{"formula": "the aqueous conversion of [Cu(C5H5N)(H2O)2]⁺ (T-shaped, singlet, ligand bound by 1 ring N) to [Cu(C5H5N)(H2O)3]⁺ (tetrahedral, singlet, ligand bound by 1 ring N)", "case": "balanced by liquid water; ligand, in any protonation state: pyridine", "xc": "ωB97M-V/SMD//B3LYP-D4 with 12 explicit outer waters and a learned potential's vibrations", "remark": "not checked against measurements; unsure by about 10 kJ/mol", "ΔG° at 25 °C [kJ mol⁻¹]": 2.0}
{"formula": "aqueous conversion of [MoO3(C2O4)]²⁻ (distorted trigonal bipyramidal, singlet, ligand bound by 2 carboxyl O) to [MoO2(C2O4)(OH)2]²⁻ (octahedral, singlet, ligand bound by 2 carboxyl O)", "case": "balanced by liquid water; ligand, in any protonation state: oxalate", "xc": "PBE0-D3(BJ)/SMD//B3LYP-D4 with no outer waters", "remark": "not checked against measurements", "ΔG° at 25 °C [kJ mol⁻¹]": 21.6}
{"formula": "aqueous conversion of [In(C2H4N4)(H2O)5]³⁺ (octahedral, singlet, ligand bound by 1 ring N, protonated at ring N) to [In(C2H4N4)(H2O)6]³⁺ (pentagonal bipyramidal, singlet, ligand bound by 1 ring N, protonated at ring N)", "case": "balanced by liquid water; ligand, in any protonation state: 3-amino-1,2,4-triazole", "xc": "ωB97M-V/SMD//B3LYP-D4 with 12 explicit outer waters and a learned potential's vibrations", "remark": "not checked against measurements; unsure by about 10 kJ/mol", "ΔG° at 25 °C [kJ mol⁻¹]": 24.0}
{"formula": "the aqueous conversion of C10H14N2O8²⁻ (singlet, protonated at amine N ×2) to C10H14N2O8²⁻ (singlet, closed by a hydrogen bond from an acidic OH to another of its oxygens, protonated at amine N and carboxyl O)", "case": "ligand, in any protonation state: ethylenediaminetetraacetate", "xc": "ωB97M-V/SMD//B3LYP-D4 with no outer waters", "remark": "not checked against measurements", "ΔG° at 25 °C [kJ mol⁻¹]": 8.8}
{"formula": "aqueous conversion of [Sb(H2PO4)(OH)2(H2O)2] (square pyramidal, singlet, ligand bound by 1 phosphoryl O, protonated at phosphoryl O ×2) to [Sb(H2PO4)(OH)2(H2O)] (seesaw, singlet, ligand bound by 1 phosphoryl O, protonated at phosphoryl O ×2)", "case": "balanced by liquid water; ligand, in any protonation state: phosphate", "xc": "ωB97M-V/SMD//B3LYP-D4 with 12 explicit outer waters and a learned potential's vibrations", "remark": "not checked against measurements; unsure by about 10 kJ/mol", "ΔG° at 25 °C [kJ mol⁻¹]": 0.0}
{"formula": "aqueous conversion of [Co(C4H4O4)(H2O)5] (octahedral, quartet, ligand bound by 1 carboxyl O) to [Co(C4H4O4)(H2O)4] (octahedral, quartet, ligand bound by 2 carboxyl O)", "case": "balanced by liquid water; ligand, in any protonation state: succinate", "xc": "ωB97M-V/SMD//B3LYP-D4 with no outer waters", "remark": "not checked against measurements", "ΔG° at 25 °C [kJ mol⁻¹]": 7.2}
{"formula": "aqueous conversion of [TaOCl(OH)3(H2O)]⁻ (distorted octahedral, singlet) to [TaCl(OH)5]⁻ (octahedral, singlet)", "case": "balanced with H2O(l)", "xc": "r2SCAN-D4/SMD//B3LYP-D4 with no outer waters", "remark": "not checked against measurements", "ΔG° at 25 °C [kJ mol⁻¹]": -2.0}
{"formula": "the aqueous conversion of [Ti(C2O4)(OH)2(H2O)2] (distorted octahedral, singlet, ligand bound by 2 carboxyl O) to [Ti(C2O4)(OH)2(H2O)] (trigonal bipyramidal, singlet, ligand bound by 2 carboxyl O)", "case": "balanced by liquid water; ligand, in any protonation state: oxalate", "xc": "LC-ωPBE-D3(BJ)/SMD//B3LYP-D4 with no outer waters", "remark": "not checked against measurements", "ΔG° at 25 °C [kJ mol⁻¹]": 12.5}
{"formula": "aqueous conversion of [Ti(C4H6NO4)(OH)3(H2O)] (distorted octahedral, singlet, ligand bound by 1 amine N and 1 carboxyl O, protonated at carboxyl O) to [Ti(C4H5NO4)(OH)2(H2O)] (octahedral, singlet, ligand bound by 1 amine N and 2 carboxyl O)", "case": "balanced by liquid water; ligand, in any protonation state: L-aspartate", "xc": "LC-ωPBE-D3(BJ)/SMD//B3LYP-D4 with no outer waters", "remark": "not checked against measurements", "ΔG° at 25 °C [kJ mol⁻¹]": -22.4}
{"formula": "aqueous conversion of [Ca(C2H3O2)(H2O)6]⁺ (dodecahedral, singlet, ligand bound by 2 carboxyl O) to [Ca(C2H3O2)(H2O)5]⁺ (pentagonal bipyramidal, singlet, ligand bound by 2 carboxyl O)", "case": "balanced by liquid water; ligand, in any protonation state: acetate", "xc": "LC-ωPBE-D3(BJ)/SMD//B3LYP-D4 with no outer waters", "remark": "not checked against measurements", "ΔG° at 25 °C [kJ mol⁻¹]": -8.8}
{"formula": "aqueous conversion of [VOF(OH)(H2O)3]⁺ (distorted octahedral, singlet) to [VOF(OH)(H2O)2]⁺ (trigonal bipyramidal, singlet)", "case": "balanced with H2O(l)", "xc": "r2SCAN-D4/SMD//B3LYP-D4 with no outer waters", "remark": "not checked against measurements", "ΔG° at 25 °C [kJ mol⁻¹]": 15.5}
{"formula": "the aqueous conversion of [Hf(SO4)(OH)2(H2O)3] (distorted octahedral, singlet, ligand bound by 1 sulfuryl O) to [Hf(SO4)(OH)2(H2O)4] (dodecahedral, singlet, ligand bound by 2 sulfuryl O)", "case": "balanced by liquid water; ligand, in any protonation state: sulfate", "xc": "PBE0-D3(BJ)/SMD//B3LYP-D4 with no outer waters", "remark": "not checked against measurements", "ΔG° at 25 °C [kJ mol⁻¹]": 26.9}